hybrid DFT (HSE06) gives Al9Ni2Sr (P6/mmm, No. 191) a mean atomic volume of 17.5 Å³/atom.

DFT (LDA) gives CsH4In (F-43m, No. 216) a mean atomic volume of 19.4 Å³/atom.

DFT (LDA) predicts that Hf2Se8SnZr (P3m1, No. 156) (+1.2% shear deformation between [11-20] and [0001]) has a calculated direct band gap of 0.909 eV.

DFT (PBEsol) gives AlPdPt2 (Fmmm, No. 69) a density of states within about 0.2 eV of the Fermi energy of 0.526 states/eV per atom, a polycrystalline shear modulus in the Voigt-Reuss-Hill approximation of 70.70 GPa, an aggregate Young's modulus Y (VRH) of 192.1 GPa, a Hill-averaged Poisson ratio of 0.359, a polycrystalline longitudinal sound velocity of 4.618 km/s and a polycrystalline shear wave velocity of 2.168 km/s.

DFT (PBEsol) gives CuS2Y (P2/m, No. 10) a polycrystalline shear wave velocity of 2.853 km/s and a Debye characteristic temperature from elastic data of 351.1 K.

hybrid DFT (HSE06) gives Ag2PdPt3S6 (C2/m, No. 12) a mean atomic volume of 19.0 Å³/atom.

LAK predicts that ReS8TiV2 (Pmm2, No. 25) has a total magnetic moment per atom of 0.09 Bohr magnetons per atom.

PET-MAD-S 1.6 (machine-learned potential) gives AlCu4Sc (F-43m, No. 216) a bulk modulus B of 115 GPa.

r2SCAN+D3(BJ) predicts that LiRhS2 (P-3m1, No. 164) (+4.5% shear deformation between [0001] and [1-100]) (remark: without LO-TO splitting) has a highest optical phonon frequency at Γ of 353 cm^-1.

TM gives Nb3Ta4 (P6/mmm, No. 191) a mean atomic volume of 18.3 Å³/atom.

hybrid DFT (HSE06) predicts that GeTi (Cmcm, No. 63) has a mean atomic volume of 15.8 Å³/atom.

OFR2 predicts that LiMgLaPd2 (I-4m2) (+0.8% uniaxial strain along [100]) has a density of states within about 0.2 eV of the Fermi energy of 0.480 states/eV per atom, an E(ε) − E(0) of 0.117 meV/atom and a uniaxial stress (tension positive) of 0.458 GPa.

MACE-MPA-0 (machine-learned potential) gives Cd2K2S4Sr (C2/m, No. 12) an enthalpy of formation of -1.16 eV per atom.

hybrid DFT (HSE06) predicts that BiNbSi (P4/nmm, No. 129) has a lowest zone-center optical phonon frequency (negative if imaginary) of 87.18 cm^-1.

DFT (r2SCAN) predicts that AgAuZr10 (C2/m, No. 12) has a Debye characteristic temperature from elastic data of 232.9 K.

DFT (PBEsol) predicts that TiRhSi (Pnma) has a Debye characteristic temperature from elastic data of 513.6 K.